Calculated properties

formula & space group & system & method & remark & result & measured \\
\hline
PtIr & C2/m, #12 & 8 GPa & PBE & - & unit cell dimension a 9.087 angstrom; unit-cell parameter b 2.758 angstrom; c-axis lattice parameter 4.757 angstrom; theoretical density 21.91 g/cm³; average nearest-neighbor distance 2.690 angstrom; min. Pt–1NN distance 2.707 angstrom & - \\
ordered Ba0.5Sr0.5HfO3 & P4/mmm, #123 & - & PBE & doubtful & directional harmonic mean hole mass ⟨1/mh*⟩⁻¹ 1.204 m_0 & - \\
K2NiF4-type strontium orthostannate & I4/mmm, #139 & +0.5% isotropic strain within the (001) plane & PBEsol & - & unit cell dimension a 4.084 angstrom; c-axis lattice parameter 12.52 angstrom; theoretical density 5.695 g/cm³; average nearest-neighbor distance 2.142 angstrom; min. Sr–1NN distance 2.377 angstrom; longest Sr–X distance (X = first-shell neighbor) 2.377 angstrom & unstrained Sr2SnO4 (K2MgF4 type, I4/mmm): a = 4.037, c = 12.53 Å \\
ordered Ga0.5Al0.5BN2 & P-6m2, #187 & 1 GPa & PBE+D3(BJ) & - & volumetric strain -3.206 % & - \\
ordered Na0.5Li0.5NbO3 & R3, #146 & -0.75% isotropic strain within the (11-20) plane & MACE-MPA-0 (machine-learned potential) & - & E_strain 0.758 meV per atom; direction-averaged in-plane stress σip (positive for tension) -1.381 GPa & - \\
SbGaSe2Te & - & sheet, +1% biaxial strain in its plane & LDA & doubtful: the gap is so narrow that the bands may be crossed or inverted & theoretical lowest direct band-gap energy E_dir 0.864 eV & - \\
NaAsNF & R3m, #160 & - & PET-MAD-S 1.6 (machine-learned potential) & - & Voigt–Reuss–Hill shear modulus 30.00 GPa; Hill-averaged Young's modulus 78.75 GPa; elastic stiffness constant C11 128.7 GPa; elastic stiffness constant C12 80.99 GPa; elastic stiffness constant C13 32.17 GPa; elastic stiffness constant C33 102.6 GPa & - \\
ScAlBN3 & P3m1 & - & r2SCAN & - & theoretical lowest direct band-gap energy E_dir 3.121 eV & - \\
Fe4CSi3 & R3 & - & MACE-MPA-0 (machine-learned potential) & - & softest optical mode frequency at q = 0 (negative if unstable) 156.8 cm^-1 & - \\
Pb4CuSe4S4 & R3m, #160 & -1.2% isotropic strain within the (0001) plane & PBE & - & strain perpendicular to the (0001) plane 0.951 % & - \\
hexagonal GST-147 & P-3m1, #164 & under biaxial strain of +1% in the (0001) plane, other dimensions fixed & HSE06@PBE & doubtful: the step to a band edge, which was taken from another method's bands, may not hold here & theoretical lowest direct band-gap energy E_dir 0.276 eV & - \\
SnFe3Mn3Ge & P-6m2, #187 & 10 GPa & CHGNet 0.3.0 (machine-learned potential) & - & mean atomic volume 11.8 Å^3/atom & - \\
ordered In0.5Al0.5N & Cm, #8 & - & PBEsol & - & mean atomic volume 12.8 Å^3/atom & - \\
Cu3CdO4 & P3m1, #156 & - & PBE & - & density of states within about 0.2 eV of the Fermi energy 0.994 states/eV per atom; spin polarization near the Fermi level -20.65 %; max. atomic spin moment ms 0.355 μ_B & - \\
TiBiFe2O6 & R3 & +3% biaxial strain in the (0001) plane & PBEsol & - & net magnetization 0.00 μ_B/atom & - \\
Al2InP3 & Imm2, #44 & - & PET-OMAD-S (machine-learned potential) & - & Voigt–Reuss–Hill shear modulus 36.55 GPa; Hill-averaged Young's modulus 94.54 GPa & - \\